Computed values

Crystal & Space group & Theory & Remark & Excess enthalpy over a mechanical mixture of I4̄2m CGe₂Si₅ and I4̄2m CGe₂Pb₅ [meV per atom] \\
\hline
CGe₂Pb₃Si₂ & Cm & TPSS & doubtful: it includes the strain energy of another functional's geometry & 136.4 \\